Computed values

Task: estimate the PBE result for Y3NiAlS7 (#173) (collinear AFM, moments changing sign from one (0001) plane to the next).
Answer: largest local magnetic moment (spin contribution) 1.102 μ_B and total energy relative to the FM-initialised calculation -54.38 meV per Ni atom

Task: estimate the SCAN result for NbV2MoO6 (R3) (remark: doubtful).
Answer: largest local magnetic moment (spin contribution) 2.087 μ_B

Q: What does PBE give for MgY2Fe2 (P4/mbm)?
A: The largest local magnetic moment (spin contribution) is 2.060 μ_B.

Task: estimate the PBE result for MnVAs2Br2 (#6).
Answer: largest local magnetic moment (spin contribution) 2.939 μ_B

Task: estimate the r2SCAN result for VCl2 (C2/m).
Answer: largest local magnetic moment (spin contribution) 2.428 μ_B

Task: estimate the PBE result for Mn4SeTe3 (#99) (+1% biaxial strain in (001), no Poisson relaxation).
Answer: largest local magnetic moment (spin contribution) 3.634 μ_B

Task: estimate the LDA result for CuV2Se4 (#227) (cell parameters taken from CuCr2Se4).
Answer: largest local magnetic moment (spin contribution) 1.280 μ_B

Task: estimate the r2SCAN result for Y4MnO7 (C2/m).
Answer: largest local magnetic moment (spin contribution) 4.340 μ_B